First-principles data

Calculations on Ti3NbP5 [P3m1] with r²SCAN+rVV10 yield a cell volume per atom of 16 Å3/atom. With r²SCAN+U, we obtain for LiSr8Ti4Os3O24 [Pm-3m] a cell volume per atom of 12 Å3/atom. Calculations on In4C3 [I-43d] with r²SCAN yield a cell volume per atom of 19 Å3/atom. Calculations on MoMn3AlAs4 [Pm] with r²SCAN+rVV10 yield a cell volume per atom of 17 Å3/atom. With r²SCAN, we obtain for Ti3Ag2Ge3 [P2_1/c] a cell volume per atom of 17 Å3/atom. Calculations on ZnV2OTe2 [I-4m2] with r²SCAN+rVV10 yield a cell volume per atom of 20 Å3/atom. With r²SCAN+rVV10, we obtain for LaTiAs2 [P2/m] a cell volume per atom of 23 Å3/atom. Calculations on MoAgSi2 [P4/nmm] with r²SCAN yield a cell volume per atom of 15 Å3/atom. Calculations on AlSn2Bi [Pmm2] with r²SCAN+rVV10 yield a cell volume per atom of 27 Å3/atom. Calculations on LuMoGe [Pnma] with r²SCAN yield a cell volume per atom of 19 Å3/atom. With r²SCAN+rVV10, we obtain for Pb5Ti6SnO18 [P4mm] a cell volume per atom of 13 Å3/atom. With r²SCAN, we obtain for CaRu2 [Fd-3m] a cell volume per atom of 18 Å3/atom. Calculations on YScHfSe5 [P3m1] with r²SCAN+rVV10 yield a cell volume per atom of 26 Å3/atom. Calculations on Mn2N3 [Cmc2_1] with r²SCAN yield a cell volume per atom of 14 Å3/atom. Calculations on MgSc3GeN5 [P2/m] with r²SCAN yield a cell volume per atom of 12 Å3/atom. With r²SCAN, we obtain for ZnGa2O2 [P21/c] a cell volume per atom of 13 Å3/atom. With r²SCAN, we obtain for LiFe3Ni3SiP3 [P-6m2] a cell volume per atom of 12 Å3/atom. Calculations on Tc2MnB [Cmcm] with r²SCAN yield a cell volume per atom of 12 Å3/atom. With r²SCAN+rVV10, we obtain for CuCo2Se3 [R3m] a cell volume per atom of 17 Å3/atom. Calculations on AuScO [R-3m] with r²SCAN yield a cell volume per atom of 16 Å3/atom. With r²SCAN, we obtain for Cu2Ru2O5 [C2/m] a cell volume per atom of 12 Å3/atom. With r²SCAN+rVV10, we obtain for Mg5SiP2 [P6_3/mmc] a cell volume per atom of 21 Å3/atom. With r²SCAN+U, we obtain for NaFe2CrOF8 [Pnma] a cell volume per atom of 12 Å3/atom. Calculations on NbMoMn4AlSn [P4/mmm] with r²SCAN+rVV10 yield a cell volume per atom of 15 Å3/atom.